Simulation summary

monoclinic CaSr4O5 (calcium strontium oxide) (space group #12) was studied in PET-MAD-S 1.6 (machine-learned potential), where its incompressibility equals 92 GPa.

orthorhombic LaLuSi2 (lanthanum lutetium silicide) (space group #38) was studied in r²SCAN, where its incompressibility equals 81 GPa.